First-principles data

| Compound | Space group | System | Method | Remark | Defect concentration giving ΔκL/κL,0 = −10% at 300 K [cm⁻³] | Defect concentration giving ΔκL/κL,0 = −50% at 300 K [cm⁻³] |
|---|---|---|---|---|---|---|
| zincblende InAs | - | substitutional Sc impurity at the In site, charge-neutral | HSE06 (partly with r²SCAN force constants) + T-matrix and Boltzmann transport | the same calculation in r2SCAN missed its lab check | 1.3e+19 | 2e+20 |
| alpha-Al2O3 | R-3c | Ni interstitial defect, orientation-averaged, defect charge +2, spin moment 2 μB, neglecting scattering by free electrons and holes | r²SCAN + T-matrix and Boltzmann transport | this method missed its lab check on dopants that give free carriers; the defect's scattering is probably a little low; leaves out scattering by the defect's spin or reorientation | 3.2e+19 | 5.5e+20 |